Relaxed structures from a DFT study of As on Al's site near the interface of Al2O3 on cation-terminated In0.5Ga0.5As(001)

They can include metastable forms and reference structures, such as a clean host or a free molecule. Learned potentials proposed many of the starting structures, and made any amorphous part.

A periodic cell (Al115As97Ga56H4In56O196, charge +1, net moment 1 μB), relaxed in HSE06:
524
Lattice="11.849 11.7451 0 -11.849 11.7451 0 0.4268 0.5867 31.418" pbc="T T T"
In -5.341 5.654 0.034
In -5.348 17.382 0.027
Ga -2.778 3.131 0.077
O 7.879 10.587 0.121
In -11.35 11.832 0.108
In 0.524 11.84 0.088
Ga -2.77 14.873 0.073
O -3.973 10.58 0.151
Ga 2.671 15.074 0.235
Ga 2.678 3.303 0.25
In -0.442 6.614 0.281
In -0.432 18.347 0.258
In -5.71 11.787 0.481
In 6.14 11.787 0.457
Ga 2.939 9.144 0.829
Ga 8.97 9.264 0.838
Ga -8.925 9.152 0.873
Ga -2.875 9.264 0.865
As 4.399 4.738 1.526
As 4.398 16.494 1.524
As -1.588 16.45 1.645
As -1.591 4.704 1.654
As -4.192 13.544 1.657
As 7.647 13.542 1.654
As -4.308 7.455 1.771
As 1.556 7.461 1.816
As -10.146 13.408 1.843
As 1.711 13.419 1.826
As -4.311 19.199 1.75
As 1.544 19.197 1.828
As -1.28 10.768 1.879
As 10.55 10.76 1.886
As -7.413 10.617 2.03
As 4.439 10.611 2.004
In 0.057 3.218 3.114
In -5.904 15.008 3.079
In 0.058 14.962 3.109
In 5.939 15.01 3.075
Ga 3.114 6.082 3.197
Ga -2.807 12.105 3.227
Ga 9.029 12.105 3.229
Ga -2.945 17.812 3.249
Ga 3.111 17.824 3.202
Ga -2.942 6.065 3.261
In -5.833 8.957 3.299
In 6.017 8.958 3.284
In 0.107 9.11 3.312
In 0.094 20.85 3.316
Ga -8.826 12.089 3.419
Ga 3.029 12.087 3.399
As 1.699 4.626 4.632
As -4.193 10.533 4.63
As 7.649 10.53 4.63
As 1.698 16.366 4.634
As -1.522 1.839 4.711
As -4.313 4.616 4.698
As -7.497 7.59 4.74
As -1.525 7.576 4.678
As 4.356 7.593 4.733
As -7.364 13.549 4.725
As 4.483 13.545 4.718
As -1.517 13.586 4.711
As -4.31 16.365 4.694
As -1.535 19.317 4.68
As -10.155 10.534 4.798
As 1.703 10.54 4.793
In 0.119 6.125 6.115
Ga -2.867 9.074 6.145
Ga 8.976 9.072 6.146
In -5.79 11.991 6.13
In 6.055 11.991 6.13
In 0.115 17.867 6.114
In 0.055 0.31 6.157
Ga -2.907 3.222 6.197
Ga 3.056 3.22 6.169
In -5.853 6.131 6.169
In 5.997 6.134 6.164
Ga -8.804 9.078 6.244
Ga 3.05 9.08 6.239
In 0.062 12.056 6.155
Ga -2.904 14.97 6.194
Ga 3.055 14.959 6.169
As 1.684 1.748 7.628
As -1.499 4.691 7.618
As 4.409 4.681 7.644
As -4.249 7.62 7.618
As 1.669 7.592 7.647
As 7.597 7.619 7.62
As -7.403 10.564 7.639
As -1.515 10.554 7.614
As 4.447 10.563 7.641
As 10.329 10.552 7.616
As -4.239 13.466 7.647
As 1.685 13.491 7.632
As 7.607 13.463 7.649
As -1.5 16.436 7.62
As 4.406 16.422 7.647
As 1.664 19.334 7.65
In 0.083 3.212 9.098
Ga 3.05 6.14 9.107
Ga -2.861 6.161 9.079
In -5.835 9.08 9.11
In 0.066 9.082 9.086
In 6.013 9.079 9.113
Ga -8.793 12.026 9.093
Ga -2.866 12.005 9.11
Ga 3.056 12.022 9.096
Ga 8.981 12.003 9.113
In -5.835 14.954 9.096
In 0.081 14.955 9.098
In 6.011 14.95 9.101
Ga -2.863 17.905 9.081
Ga 3.046 17.882 9.11
In 0.063 20.825 9.089
As -4.227 4.695 10.548
As -10.186 10.555 10.542
As 1.663 10.552 10.546
As 1.666 4.7 10.567
As -1.5 7.602 10.576
As 4.428 7.586 10.576
As -4.231 10.536 10.577
As 7.616 10.533 10.582
As -7.433 13.498 10.567
As -1.496 13.475 10.579
As 4.414 13.492 10.572
As 10.355 13.475 10.577
As -4.229 16.441 10.551
As 1.661 16.442 10.571
As -1.504 19.346 10.579
As 4.427 19.333 10.572
Ga -2.853 3.238 12.012
Ga 3.041 3.238 12.005
Ga -2.88 9.047 12.036
Ga 8.966 9.045 12.043
Ga 3.012 9.05 11.978
In 6.05 12.049 12.025
In -5.796 12.057 12.018
Ga -2.856 14.983 12.014
Ga 3.033 14.975 12.006
Ga 3.012 20.8 11.975
In -5.797 6.151 12.061
In 0.1 6.158 12.077
In 6.054 6.152 12.068
In 0.093 12.006 12.064
In 11.946 12.008 12.063
In 0.093 17.9 12.081
As -7.443 10.527 13.361
As 4.404 10.514 13.369
As 1.664 1.82 13.484
As -1.476 4.658 13.539
As 4.428 4.671 13.492
As -1.527 10.503 13.499
As 10.326 10.504 13.496
As -4.219 13.561 13.49
As 1.655 13.559 13.492
As 7.631 13.559 13.486
As -1.487 16.404 13.547
As 4.423 16.413 13.481
As 1.672 19.396 13.549
As -4.193 7.586 13.574
As 1.676 7.647 13.556
As -4.195 19.331 13.586
Ga -8.761 12.034 14.768
Ga 3.076 12.016 14.767
In -5.854 9.147 14.876
In 5.99 9.14 14.897
Ga -2.857 12.049 14.898
Ga 8.997 12.049 14.892
Ga 3.062 17.871 14.934
Ga 3.072 6.133 14.952
In -0.028 9.012 15.046
In -5.861 14.959 15.001
In 5.98 14.955 14.989
In -0.028 20.758 15.048
In 0.104 3.238 15.083
Ga -2.823 6.069 15.062
In 0.083 14.975 15.087
Ga -2.822 17.822 15.08
As -10.239 10.717 16.216
As 1.603 10.706 16.231
As -4.397 10.771 16.307
As 7.452 10.78 16.303
As -7.318 13.246 16.343
As 4.516 13.243 16.327
As 4.521 7.57 16.406
As 4.517 19.318 16.367
As 1.779 4.714 16.499
As -1.477 13.357 16.494
As 10.385 13.365 16.478
As -4.201 16.295 16.549
As 7.645 16.297 16.521
As 1.765 16.454 16.483
As -1.456 7.46 16.663
As -1.44 19.203 16.673
Ga 2.903 9.052 17.424
Ga 2.918 20.806 17.394
Ga -3.088 9.121 17.495
Ga 8.772 9.123 17.472
Ga 3.074 14.665 17.633
Ga -8.735 14.688 17.657
In -5.424 6.457 17.789
In -5.418 18.189 17.843
In 0.445 0.542 17.989
In 0.418 12.258 18.01
Ga -2.974 14.574 18.021
Ga 8.883 14.588 17.991
O 1.547 7.988 18.18
O 1.554 19.753 18.152
In 0.463 6.205 18.273
In -5.746 12.147 18.277
In 6.09 12.173 18.265
In 0.512 17.946 18.293
O -4.457 8.167 18.392
O 7.388 8.18 18.371
O 1.66 2.148 18.6
O 1.625 13.881 18.592
O -4.002 13.254 18.949
O 7.861 13.26 18.913
O 4.343 15.091 18.946
H -2.196 3.725 19.017
O -7.464 15.099 18.988
O -8.985 10.023 19.08
O 2.832 10.018 19.102
O -3.076 10.164 19.123
O 8.784 10.174 19.101
H -2.213 15.451 19.057
O 3.5 6.054 19.546
O 3.377 17.77 19.516
Al 1.378 8.974 19.608
O -7.478 12.457 19.608
O 4.355 12.465 19.595
Al 1.405 20.753 19.572
Al 7.238 9.334 19.712
O -6.089 10.267 19.676
O 5.747 10.281 19.659
O 0.774 4.66 19.757
Al 4.671 4.848 19.841
Al -4.605 9.304 19.756
O 0.734 16.38 19.763
Al 4.592 16.596 19.787
O 6.076 17.594 19.78
O -0.284 21.108 19.834
O -0.312 9.365 19.858
O -0.198 11.794 19.933
O 11.686 11.794 19.91
O -5.666 17.567 19.89
Al 1.201 2.993 20.075
Al -1.635 10.653 20.123
Al 10.241 10.662 20.088
Al -7.773 10.797 20.142
Al 4.06 10.808 20.137
Al 1.173 14.717 20.075
O -0.028 6.989 20.467
O -0.053 18.706 20.466
Al -7.434 13.992 20.59
Al 4.404 14.011 20.569
Al 8.055 13.249 20.728
O -0.326 2.526 20.83
Al -3.821 13.233 20.767
O -0.36 14.267 20.836
O -5.549 13.951 20.933
O 6.311 13.97 20.885
O 2.288 20.073 20.944
Al 3.158 6.831 21.017
O 2.31 8.327 20.967
Al 3.116 18.564 20.994
O 2.659 2.97 21.091
O -2.253 12.262 21.125
O 9.623 12.26 21.091
O 2.625 14.69 21.09
Al 0.501 5.546 21.236
O -4.625 8.217 21.193
O 7.242 8.258 21.159
Al 0.473 17.266 21.244
Al -5.627 6.723 21.349
Al -0.81 8.362 21.342
Al -0.786 20.103 21.316
Al 6.242 6.785 21.41
O -2.231 9.564 21.42
O -7.013 15.79 21.433
O 4.783 15.781 21.372
O -2.183 21.31 21.374
O -3.281 14.88 21.541
O 8.615 14.859 21.487
Al -0.4 12.599 21.618
Al 11.478 12.597 21.588
O -8.631 10.627 21.791
O 3.22 10.643 21.8
Al -1.507 3.301 21.944
O -4.474 11.927 21.931
O 7.401 11.964 21.911
Al 6.743 15.449 21.89
O 2.168 5.676 21.991
O 4.598 6.96 22.029
Al -1.534 15.036 21.952
Al -5.131 15.425 21.964
O 2.137 17.419 21.992
O 4.575 18.681 21.977
O -0.84 4.929 22.222
O -7.52 12.943 22.185
O 4.35 12.959 22.163
O -0.886 16.67 22.238
O 6.969 17.194 22.336
Al 3.093 4.103 22.443
Al 8.564 8.629 22.414
O -10.561 12.696 22.374
O 1.273 12.687 22.378
Al 3.094 15.84 22.432
O -1.92 7.403 22.467
Al -3.327 8.554 22.491
O 0.375 9.055 22.528
Al 2.191 9.27 22.475
O -4.919 17.269 22.548
O -1.945 19.16 22.459
O 0.369 20.79 22.529
Al 2.185 21.002 22.459
Al -5.842 12.811 22.621
Al 6.033 12.859 22.592
Al -2.831 11.474 22.791
Al 9.04 11.547 22.78
Al -8.954 12.104 22.821
Al 2.907 12.143 22.798
O -0.948 11.445 23.016
O 10.919 11.459 22.992
O -0.796 2.365 23.274
O -0.823 14.081 23.267
O 6.569 14.459 23.338
O -5.312 14.41 23.387
Al -1.527 6.037 23.48
Al -1.551 17.805 23.476
O 1.658 3.752 23.622
O 2.909 8.118 23.647
O 8.604 10 23.626
O 1.619 15.505 23.597
O 2.911 19.856 23.62
O 4.185 4.777 23.712
O 7.553 7.823 23.706
O -3.27 9.954 23.666
O 4.175 16.512 23.691
Al 1.058 2.07 23.786
Al 3.829 6.585 23.842
O -4.218 7.68 23.827
Al -0.016 10.226 23.811
Al 1.062 13.817 23.782
Al 3.823 18.314 23.786
Al -0.015 21.979 23.801
O 8.899 12.932 23.942
Al -4.506 5.974 24.017
O -2.97 12.878 23.954
O 1.809 10.345 24.068
O 1.816 22.08 24.055
O -2.85 5.17 24.23
As -4.606 17.866 24.25
O 2.826 13.058 24.342
O -2.897 16.917 24.256
O -0.065 6.36 24.445
O -5.651 12.171 24.389
O 6.231 12.226 24.364
O -9.034 12.996 24.374
O -0.092 18.117 24.435
Al -4.476 13.467 24.597
Al 7.388 13.544 24.57
Al 1.213 5.114 24.736
O 5.32 6.914 24.746
Al 1.201 16.864 24.711
O 5.278 18.548 24.745
Al -1.506 13.399 24.904
Al 10.342 13.464 24.922
Al -3.652 8.932 25.092
Al 2.412 9.006 25.096
Al 8.213 9.03 25.076
Al 2.424 20.724 25.082
O 0.269 1.471 25.242
O -0.797 9.554 25.234
O 0.271 13.193 25.227
Al -6.875 16.231 25.244
O -5.1 16.374 25.184
Al 5.064 16.465 25.239
O 6.832 16.555 25.236
O 2.639 17.702 25.235
O -0.818 21.315 25.222
O 2.659 5.953 25.258
O -5.47 9.53 25.395
O 6.401 9.59 25.408
O -2.414 19.325 25.482
O -2.351 7.565 25.555
Al -3.287 4.161 25.727
Al -0.426 7.766 25.705
Al -0.426 19.538 25.685
O -1.58 3.385 25.817
O -1.572 15.099 25.794
Al -3.243 15.821 25.751
Al -6.44 8.154 25.894
Al -5.735 11.204 25.88
Al 6.119 11.282 25.858
Al -8.158 13.124 25.908
Al 3.722 13.257 25.867
Al 5.413 8.246 25.969
O -3.982 14.237 26.04
O 7.873 14.278 26.034
O -7.232 14.677 25.992
O 4.641 14.825 25.961
O 1.269 8.309 26.21
O 3.737 8.814 26.218
O 1.256 20.076 26.195
O 3.74 20.5 26.209
O 1.067 4.31 26.318
O -2.068 12.243 26.298
O 9.776 12.272 26.288
O 1.048 16.067 26.293
O 4.617 11.867 26.527
O -7.246 11.758 26.567
O -3.235 9.705 26.681
O 8.634 9.728 26.679
Al -1.536 10.499 26.69
Al 10.319 10.536 26.698
Al 0.751 1.054 26.846
Al 0.779 12.783 26.827
O 4.551 5.299 26.858
O 4.533 17.144 26.906
Al 2.633 5.098 27.039
Al 2.63 16.874 27.001
O -0.737 18.35 27.025
Al -2.502 18.431 27.011
Al -0.396 3.675 27.113
O -0.692 6.571 27.061
Al -2.457 6.669 27.066
O -5.278 7.494 27.1
O 6.607 7.451 27.058
O 0.288 11.168 27.054
O 2.422 13.254 27.106
Al -0.378 15.391 27.095
O 0.26 22.926 27.062
O -4.869 12.049 27.222
O 6.981 12.077 27.224
O -9.44 13.195 27.15
O -3.175 16.826 27.216
O -3.133 5.074 27.262
Al -3.362 13.032 27.397
Al 8.484 13.072 27.384
Al 2.612 8.095 27.579
Al 2.616 19.851 27.59
Al 4.854 15.45 27.729
Al -6.993 15.375 27.762
O -0.275 2.072 27.886
O -0.259 13.798 27.867
O 1.939 6.455 27.988
Al -4.211 8.864 28.029
Al 7.659 8.859 28.015
O 1.912 18.217 27.956
Al 5.616 6.313 28.096
Al 5.594 18.108 28.143
O 3.116 3.798 28.218
O -1.005 9.463 28.206
O 3.101 15.579 28.192
O -1.009 21.209 28.201
O 4.2 7.536 28.335
Al 5.437 12.171 28.349
O -5.791 9.739 28.441
O 6.065 9.66 28.379
Al -6.407 12.073 28.381
Al 0.25 17.966 28.413
O -2.977 19.234 28.439
O 4.167 19.327 28.419
Al 0.278 6.214 28.46
O -2.976 7.49 28.468
O -6.926 13.81 28.492
O 4.921 13.883 28.474
O -3.119 14.459 28.485
O 8.691 14.452 28.529
O -5.599 16.356 28.467
O 6.242 16.405 28.487
Al 0.406 10.396 28.602
Al 0.391 22.148 28.61
O -0.067 4.5 28.7
O 2 9.522 28.672
Al 3.091 13.727 28.745
Al -3.859 15.994 28.72
Al 7.977 16.008 28.73
O -0.084 16.248 28.668
O 1.978 21.271 28.683
O 9.275 12.105 28.849
Al -8.753 13.667 28.783
O -2.576 12.112 28.874
O 3.737 11.92 29.12
O -8.119 11.883 29.167
Al -1.169 13.097 29.256
Al 10.664 13.101 29.265
Al 5.209 8.537 29.391
Al -6.646 8.586 29.431
Al -1.846 20.229 29.443
Al -1.848 8.494 29.455
O -3.389 9.543 29.491
O 8.457 9.537 29.484
O 6.176 7.084 29.731
O -0.389 7.206 29.681
Al 3.067 10.484 29.736
O -0.023 11.738 29.727
O -0.41 18.933 29.661
O -0.038 23.486 29.736
O -5.661 7.141 29.76
Al -8.817 10.461 29.779
Al -3.744 11.19 29.81
Al 8.099 11.19 29.78
O 6.522 12.017 29.827
O 1.727 2.113 29.929
O -5.308 12.033 29.855
O 1.727 13.883 29.904
Al 0.655 3.527 30.037
Al 0.65 15.291 30.017
O -3.547 4.776 30.448
O -3.542 16.508 30.432
O 4.203 9.362 30.542
O -0.949 14.423 30.542
O -0.954 2.672 30.558
O -7.659 9.377 30.597
H -7.707 14.98 30.694
H 4.131 15.016 30.671
O 1.508 4.633 31.08
O 1.494 16.399 31.067
O -1.412 8.798 31.181
O 2.189 10.777 31.226
O -1.406 20.54 31.166
O -9.698 10.758 31.264
